Computed values

crystal & system & functional & remark & energy of the pre-reaction complex relative to the gas-phase molecule and the bare glass [eV] \\
\hline
non-crystalline Zr2Al2O7 & reaction Al-O + NH3 → Al-NH2 + H-O of one molecule with one Al-O bond, single site chosen for a low-energy product: bond length 1.79 Å, Al under attack bound to 4 O, departing O bound to 2 Al and 1 Zr with angles of 112° and 135° to that bond & PBE0-D3(BJ) on r²SCAN+rVV10 geometries & not checked against measurements; a learned potential made the glass; other bonds change too; the search is unsure in glasses with a metal & 0.81 \\
amorphous SiCN:H with a hydrogen content of 21 at.% (simulation cell Si46N32C26H28) & reaction Si-N + HF → Si-F + H-N of one molecule with one Si-N bond, one site chosen for a low TS energy: bond length 1.81 Å, Si under attack bound to 2 N and 2 C, departing N bound to 3 Si at 95° and 130° from the bond & r²SCAN on r²SCAN+rVV10 geometries & not checked against measurements; the glass is a bond-switching model; this glass's gap and easiest reactions may be those of defects & -0.14 \\
a-SiN:H ([H] = 20 at.%, cell composition Si44N62H26) & reaction Si-H + H2S → Si-SH + H2 of one molecule with one Si-H bond, H bound to 1 Si is displaced from Si with 1 H and 3 N ligands, at a single representative 1.47 Å bond & rev-vdW-DF2 on r²SCAN+rVV10 geometries & not checked against measurements; the glass is a bond-switching model & 0.41 \\
non-crystalline Ta2O5 & reaction Ta-O + HF → Ta-F + H-O of one molecule with one Ta-O bond, one scissile bond of 2.06 Å selected for a low-lying transition state, with 5 O around the target Ta and 2 Ta around the leaving O, whose other bond is at 139° to it & rev-vdW-DF2 on r²SCAN+rVV10 geometries & not checked against measurements; a learned potential made the glass; other bonds change too; the search is unsure in glasses with a metal & -0.28 \\
Si22C22O33H66 supercell representing low-k OSG (SiCOH) with one terminal methyl per Si & reaction Si-CH3 + NH3 → Si-NH2 + CH4 of one molecule with one Si-CH3 bond, attack at the Si of one SiO3C1 unit, 1.85 Å bond taken as typical, leaving C attached to 3 H and 1 Si at 110°, 111° and 112° to this bond & r²SCAN+rVV10 & not checked against measurements; the glass is a bond-switching model & 0.07 \\
CH2-bridged OSG (SiCOH) with CH2 at 25% of the bridging sites (modeled as Si32C16O48H32) & reaction Si-C + H2 → Si-H + H-C of one molecule with one Si-C bond, for one 1.87 Å Si–C bond selected for low product energy, attacked Si coordinated by 2 O and 2 C, leaving C by 2 H and 2 Si, at 107°, 111° and 116° to the breaking bond & rev-vdW-DF2 on r²SCAN+rVV10 geometries & not checked against measurements; the glass is a bond-switching model & -0.15 \\
non-crystalline Hf2Si2O5N2 & reaction Hf-N + NH3 → Hf-NH2 + H-N of one molecule with one Hf-N bond, a 2 Å bond chosen as representative, with 5 O and 1 N on the attacked Hf and 2 Si and 1 Hf on the leaving N, whose other bonds make 100° and 139° with it & r²SCAN on r²SCAN+rVV10 geometries & not checked against measurements; a learned potential made the glass; other bonds change too; the search is unsure in glasses with a metal & 0.61 \\
amorphous SiO2 with one OH group to six Si (modelled as Si36O75H6) & reaction Si-O + HCl → Si-Cl + H-O of one molecule with one Si-O bond, at one 1.59 Å bond picked as typical, with the attacked Si bonded to 4 O, and the leaving O to 2 Si at an angle of 172° to the bond & PBE0-D3(BJ) on r²SCAN+rVV10 geometries & not checked against measurements; the glass is a bond-switching model & 0.19 \\
amorphous ZrO2 & reaction Zr-O + H2O → Zr-OH + H-O of one molecule with one Zr-O bond, at one 1.96 Å bond picked for a low product, with the attacked Zr bonded to 6 O, and the leaving O to 2 Zr at an angle of 146° to the bond & PBE0-D3(BJ) on r²SCAN+rVV10 geometries & not checked against measurements; a learned potential made the glass; other bonds change too; the search is unsure in glasses with a metal & -0.66 \\
amorphous silicon oxycarbide with 9% C and no H (modelled as Si42C10O64) & reaction Si-C + HF → Si-F + H-C of one molecule with one Si-C bond, at one 1.89 Å bond picked as typical, with the attacked Si bonded to 3 O and 1 C, and the leaving C to 4 Si at angles of 107°, 114° and 117° to the bond & PBE0-D3(BJ) on r²SCAN+rVV10 geometries & not checked against measurements; the glass is a bond-switching model & -0.25 \\
amorphous SiBCN (hydrogen content 8 at.%, cell composition Si28B24N54C8H10) & reaction B-C + H2 → B-H + H-C of one molecule with one B-C bond, at one bond of length 1.72 Å chosen for a low saddle-point energy, nearest neighbours 1 N and 2 C for the attacked B and 4 B for the leaving C (at 87°, 109° and 119° relative to the bond) & r²SCAN+rVV10 & not checked against measurements; the glass is a bond-switching model; this glass's gap and easiest reactions may be those of defects & -0.16 \\
non-crystalline SrTiO3 & reaction Ti-O + H2O → Ti-OH + H-O of one molecule with one Ti-O bond, Ti–O scission at a site chosen as representative, 1.83 Å bond, target Ti bound to 5 O, leaving-group O shared by 2 Ti and 2 Sr at 90°, 94° and 129° to the cleaved bond & rev-vdW-DF2 on r²SCAN+rVV10 geometries & not checked against measurements; a learned potential made the glass; other bonds change too; the search is unsure in glasses with a metal & -0.01 \\
amorphous SiCN:H with a hydrogen content of 39 at.% (simulation cell Si36N22C28H54) & reaction Si-H + H2 → Si-H + H2 of one molecule with one Si-H bond, r(Si–H) = 1.46 Å, one bond selected for low E_product, attacked Si CN = 1 (H) + 3 (N), leaving H CN = 1 (Si) & PBE0-D3(BJ) on r²SCAN+rVV10 geometries & not checked against measurements; the glass is a bond-switching model & -0.07 \\
fluorosilicate glass (SiOF) with 7% F (modelled as Si36F8O68) & reaction Si-O + HCl → Si-Cl + H-O of one molecule with one Si-O bond, at one 1.62 Å bond picked for a low product, with the attacked Si bonded to 1 F and 3 O, and the leaving O to 2 Si at an angle of 135° to the bond & r²SCAN on r²SCAN+rVV10 geometries & not checked against measurements; the glass is a bond-switching model & -0.16 \\
non-crystalline MgSiO3 & reaction Mg-O + H2O → Mg-OH + H-O of one molecule with one Mg-O bond, one representative scissile bond (1.99 Å), attacked Mg centre bound to 5 O, leaving-group O bound to 1 Si and 2 Mg at 121° and 145° to the scissile bond & rev-vdW-DF2 on r²SCAN+rVV10 geometries & not checked against measurements; a learned potential made the glass; other bonds change too; the search is unsure in glasses with a metal & -0.24 \\
OSG network (SiCOH) of composition Si27C18O45H54 with 1.5 silicon atoms per CH3 group & reaction Si-CH3 + H2 → Si-H + CH4 of one molecule with one Si-CH3 bond, attack at the Si of one SiO3C1 unit, 1.84 Å bond taken as typical, leaving C attached to 3 H and 1 Si at 110°, 110° and 111° to this bond & r²SCAN on r²SCAN+rVV10 geometries & not checked against measurements; the glass is a bond-switching model & -0.04 \\